Calculated properties

Crystal & Space group & Theory & Remark & Result \\
\hline
TiFeCuGa & F-43m & r2SCAN & - & electron occupation of the 4s subshell per gallium atom 1.2; mean energy of the filled gallium 4s states measured from the Fermi level -7.45 eV; electron occupation of the 4p subshell per gallium atom 2.9; mean energy of the filled gallium 4p states measured from the Fermi level -3.38 eV \\
C7H6BrN3O & P-1 & r2SCAN+rVV10 shifted to the HSE06 gap & - & static index of refraction (electronic only) 1.84; high-frequency dielectric constant 3.39; index of refraction n for 589 nm light 1.90; Δn (long-wavelength limit) 0.591; 589 nm birefringence 0.682; Abbe number 18 \\
ZrNbBi & I4/mmm & r2SCAN & metallic, and in good metals electrons carry most of the heat & B/G ratio 3.70; longitudinal sound velocity v$_L$ 3.95 km/s; S-wave velocity V$_S$ 1.76 km/s; average sound velocity 1.99 km/s; Θ$_D$ 210 K; minimum lattice thermal conductivity κ$_{min}$ 0.52 W/(m·K) \\
Cu$_2$YF$_8$ & No. 97 & r2SCAN & - & volume-normalized absorption cross section of a small nanosphere in water (400–700 nm) 2.7 μm²/μm³; volume-normalized absorption cross section of a small nanosphere in water (700–1350 nm) 1.1 μm²/μm³ \\
AlPt$_6$Pd$_2$ & No. 136 & r2SCAN & - & intensity reflection coefficient at 450 nm 63 %; intensity reflection coefficient at 550 nm 70 %; intensity reflection coefficient at 633 nm 73 %; intensity reflection coefficient at 650 nm 73 % \\
ordered K$_{1.5}$Na$_{0.5}$BO$_3$ & No. 164 & r2SCAN & - & average volume per atom 15.7 Å3/atom \\
C$_{26}$H$_{32}$N$_2$O$_{13}$ & No. 5 & HSE06 & - & calculated minimum direct band gap 4.57 eV; calculated SOC-corrected band gap 4.57 eV \\
ScCuGa5 & P4/mmm & r2SCAN & - & ħω_p 6.27 eV; root-mean-square Fermi velocity 8.43 ×10⁵ m/s; ρ$_{0λ}$ product 11.3 ×10⁻¹⁶ Ω m²; lowest Drude plasma frequency 5.37 eV; ω$_p$,max 6.68 eV; figure of merit ρλ along the optimal transport axis 10.5 ×10⁻¹⁶ Ω m² \\
InSn2SbSe5 & Cmc21 & r2SCAN+rVV10 & - & electron effective mass parallel to the layers 0.25 mₑ; m*$_{DOS}$ (electrons) 0.39 mₑ; CB effective density of states at 300 K 6.2e+18 per cm³; gap to the next-higher conduction band 0.46 eV; hole effective mass m$_p$* 0.77 mₑ; effective mass of holes within the layers 0.72 mₑ \\
ZnNi$_2$FeC & No. 123 & r2SCAN & - & width of the hyperbolic region 0.00 eV; mean imaginary part of the interband dielectric function from 800 to 2500 nm 35 \\
Mo$_4$La$_3$O$_{16}$F & No. 2 & r2SCAN & - & B/G ratio 2.40; longitudinal sound velocity v$_L$ 4.56 km/s; S-wave velocity V$_S$ 2.36 km/s; average sound velocity 2.64 km/s; Θ$_D$ 316 K; minimum lattice thermal conductivity κ$_{min}$ 0.83 W/(m·K) \\
Ba$_2$Tl$_2$S$_3$ & No. 12 & r2SCAN+rVV10 & - & calculated band gap 1.58 eV \\